Calculated properties

AgInGeTe2S2 in C2 by r2SCAN (remark: doubtful) → hole effective mass mh* harmonically averaged over directions 0.948 m0
SrCaIn4O8 in F-43m by PBEsol (remark: doubtful) → hole effective mass mh* harmonically averaged over directions 2.058 m0
MgZn4S3Te2 in Imm2 by TASK → hole effective mass mh* harmonically averaged over directions 0.636 m0
BaSeCl in Immm by r2SCAN (remark: doubtful) → hole effective mass mh* harmonically averaged over directions 1.630 m0
Rb2NiBr5 in I4mm by HSE06 (remark: doubtful) → hole effective mass mh* harmonically averaged over directions 1.133 m0
CsPN2 in Fd-3m by TASK (remark: doubtful) → hole effective mass mh* harmonically averaged over directions 0.683 m0
RbHg2InSe4 in I222 by AM05 (remark: doubtful) → hole effective mass mh* harmonically averaged over directions 1.684 m0
VMnAl2 in F-43m by rSCAN → hole effective mass mh* harmonically averaged over directions 0.537 m0
InAl4N5 in R-3m by PBEsol → hole effective mass mh* harmonically averaged over directions 0.644 m0, G_Hill 178.0 GPa, Young's modulus (Voigt–Reuss–Hill average) 428.9 GPa, elastic stiffness constant C11 515.7 GPa, elastic stiffness constant C12 128.8 GPa
GaAl2As2Sb in I-4m2 by r2SCAN → hole effective mass mh* harmonically averaged over directions 0.196 m0
Cs4Ag2TaNbSe8 in F222 by HSE06 → hole effective mass mh* harmonically averaged over directions 1.376 m0, frequency of the highest optical mode at Γ in the computed cell 321.2 cm^-1, mixing energy relative to Cs2AgNbSe4 and Cs2AgTaSe4 in the Fddd structure 0.025 meV/atom
YSc2In2N5 in Cm by PBEsol → hole effective mass mh* harmonically averaged over directions 0.522 m0, G_Hill 113.4 GPa, Young's modulus (Voigt–Reuss–Hill average) 282.7 GPa, isotropic Poisson ratio (VRH) 0.246, vL (polycrystal) 7.241 km s⁻¹
Mg2Sn2P3As in C2 by mBJ → hole effective mass mh* harmonically averaged over directions 0.365 m0
Li6YLuP4 in C2/m by r2SCAN → hole effective mass mh* harmonically averaged over directions 0.329 m0
CaAg2Se2 in P-3m1 by vdW-DF-C09 → hole effective mass mh* harmonically averaged over directions 0.248 m0
TiSiC2 in P-4m2 by HLE17 → hole effective mass mh* harmonically averaged over directions 1.396 m0
Sc4InAl3N8 in R3m by r2SCAN → hole effective mass mh* harmonically averaged over directions 0.606 m0
Mg2Bi2AsP in C2 by r2SCAN → hole effective mass mh* harmonically averaged over directions 0.198 m0
Ge3N2O3 in Cmcm by HSE06 (remark: doubtful) → hole effective mass mh* harmonically averaged over directions 0.921 m0
GaBNAs in P-6m2 by OFR2 → hole effective mass mh* harmonically averaged over directions 0.204 m0
Rb2TeBr4I2 in I4/m by r2SCAN → hole effective mass mh* harmonically averaged over directions 1.182 m0
B4PAsSb2 in I-42m by LDA → hole effective mass mh* harmonically averaged over directions 0.240 m0
Cd3Zn3S4Se2 in P3m1 by LDA → hole effective mass mh* harmonically averaged over directions 0.302 m0
BaMgSF2 in P4mm by PBEsol (remark: doubtful) → hole effective mass mh* harmonically averaged over directions 0.729 m0
NaLi3Be2TeS3 in Cm by r2SCAN+rVV10 → hole effective mass mh* harmonically averaged over directions 0.766 m0
CsLiMgS2 in I-4m2 by LDA → hole effective mass mh* harmonically averaged over directions 1.531 m0
Al5N2PAs2 in Cm by PBEsol → hole effective mass mh* harmonically averaged over directions 0.422 m0
Cd3Al3Sb2AsSe3 in Cm by r2SCAN → hole effective mass mh* harmonically averaged over directions 0.229 m0, frequency of the highest optical mode at Γ in the computed cell 342.6 cm^-1, mixing energy relative to CdAlAsSe and CdAlSbSe in the R3m structure -0.220 meV/atom
SnPt3S8 in C2/m by LDA (remark: doubtful) → hole effective mass mh* harmonically averaged over directions 1.488 m0
PSeBr in R3m by r2SCAN+D3(BJ) → hole effective mass mh* harmonically averaged over directions 0.558 m0
MgWN2 in P63mc by r2SCAN+SOC → hole effective mass mh* harmonically averaged over directions 0.603 m0
La4C4SO3 in Cm by r2SCAN+D3(BJ) (remark: doubtful) → hole effective mass mh* harmonically averaged over directions 1.626 m0